Task: estimate the DFT-LDA result for ordered Hf$_{0.5}$Zr$_{0.5}$RuSb (P$\bar{4}$m2, tetragonal) (remark: doubtful: it includes the strain energy of another functional's geometry).
Answer: formation energy -0.51 eV atom⁻¹

Task: estimate the HSE06 hybrid DFT result for VIrNi (P63/mmc).
Answer: formation energy -0.33 eV atom⁻¹

Task: estimate the HSE06 hybrid DFT result for Cs2K2ZnP2 (R-3m).
Answer: formation energy -0.40 eV atom⁻¹

Task: estimate the HSE06 hybrid DFT result for GaScF$_6$ (Fm$\bar{3}$m, cubic).
Answer: formation energy -3.51 eV atom⁻¹

Task: estimate the HSE06 hybrid DFT result for BaPO$_3$ (R3m, rhombohedral).
Answer: formation energy -2.37 eV atom⁻¹

Q: What does PBEsol+D3(BJ)-ATM give for In2Al2PAs3 (P-4m2)?
A: The formation energy is -0.25 eV atom⁻¹.

Q: What does r2SCAN meta-GGA give for ZnGeO$_3$ (Pmma, orthorhombic) (remark: doubtful: it includes the strain energy of another functional's geometry)?
A: The formation energy is -1.68 eV atom⁻¹.

Task: estimate the SCAN+rVV10 result for Lu4SiGe3O14 (R-3m) (remark: doubtful: it includes the strain energy of another functional's geometry).
Answer: formation energy -3.08 eV atom⁻¹

Q: What does DFT-LDA give for MgScNO (P4/mmm)?
A: The formation energy is -2.61 eV atom⁻¹.

Task: estimate the DFT (PBEsol) result for Sr4CuAu (P4/mmm).
Answer: formation energy -0.18 eV atom⁻¹

Q: What does DFT (PBEsol) give for ZrVCo (Imma)?
A: The formation energy is -0.27 eV atom⁻¹.

Task: estimate the BLYP result for Ni$_2$ZrSi$_2$ (I4/mmm, tetragonal).
Answer: formation energy -0.65 eV atom⁻¹

Task: estimate the DFT (PBEsol) result for Rh2CuAl (P4/mmm).
Answer: formation energy -0.52 eV atom⁻¹

Q: What does DFT (PBEsol) give for InNbCu4 (F-43m)?
A: The formation energy is 0.09 eV atom⁻¹.

Q: What does PET-MAD-S 1.6 (machine-learned potential) give for Ag$_2$PdF$_6$ (P$\bar{3}$1m, trigonal)?
A: The formation energy is -1.43 eV atom⁻¹.

Task: estimate the PET-OMat-S (machine-learned potential) result for SnZn$_3$Se$_4$ (I$\bar{4}$2m, tetragonal).
Answer: formation energy -0.53 eV atom⁻¹

Q: What does HSE06 hybrid DFT give for LiCuP2 (C2/m)?
A: The formation energy is -0.26 eV atom⁻¹.

Task: estimate the SevenNet-0 (machine-learned potential) result for HfPtNiCu (Pmmm).
Answer: formation energy -0.60 eV atom⁻¹

Task: estimate the HSE06 hybrid DFT result for Ta6TiVCo4 (Amm2).
Answer: formation energy -0.01 eV atom⁻¹

Task: estimate the r2SCAN meta-GGA result for Sn$_4$CdSe$_5$ (I4/m, tetragonal) (remark: doubtful: it includes the strain energy of another functional's geometry).
Answer: formation energy -0.44 eV atom⁻¹

Q: What does r2SCAN meta-GGA give for Zn2SnSiN4 (I-4)?
A: The formation energy is -0.50 eV atom⁻¹.

Task: estimate the DFT (PBEsol) result for Al$_2$Ir$_5$La (I4/mmm, tetragonal).
Answer: formation energy -0.49 eV atom⁻¹

Task: estimate the DFT-LDA result for CuSbSn (F$\bar{4}$3m, cubic).
Answer: formation energy 0.06 eV atom⁻¹

Measurements on WCaO4 (I41/a) find a formation enthalpy of -1645.2 kJ/mol, or -2.8419 eV/atom (scheelite, 298.15 K).
Task: estimate the DFT-LDA result for scheelite WCaO$_4$.
Answer: formation energy -3.02 eV atom⁻¹

Q: What does PET-MAD-S 1.6 (machine-learned potential) give for Hg2Cd4SeTe5 (P3m1)?
A: The formation energy is -0.47 eV atom⁻¹.

Task: estimate the r2SCAN meta-GGA result for Ca$_2$GeO$_4$ (Pbam, orthorhombic).
Answer: formation energy -2.68 eV atom⁻¹

Task: estimate the BEEF-vdW result for HfTi2Pt4Sb4 (I-42m) (remark: doubtful: it includes the strain energy of another functional's geometry).
Answer: formation energy -0.70 eV atom⁻¹

Q: What does MS1 give for Cd$_3$BeTe$_4$ (I$\bar{4}$2m, tetragonal)?
A: The formation energy is -0.44 eV atom⁻¹.

Q: What does r2SCAN meta-GGA give for Sc4MgZn3Sn4 (Imm2)?
A: The formation energy is -0.46 eV atom⁻¹.

Task: estimate the PET-OMat-S (machine-learned potential) result for ordered Ti$_{0.5}$Hf$_{0.5}$VN$_2$ (P3m1, trigonal).
Answer: formation energy -1.36 eV atom⁻¹

Q: What does optB88-vdW give for ScBiSeTe$_2$ (R$\bar{3}$m, rhombohedral) (remark: doubtful: it includes the strain energy of another functional's geometry)?
A: The formation energy is -0.84 eV atom⁻¹.

Q: What does r2SCAN meta-GGA give for CuCaAsN (P4/nmm, tetragonal)?
A: The formation energy is -0.60 eV atom⁻¹.